## tetragonal Tl₂VSCl₅ (space group I4mm)
DFT-PBEsol results
effective mass of electrons: 1.39 m_0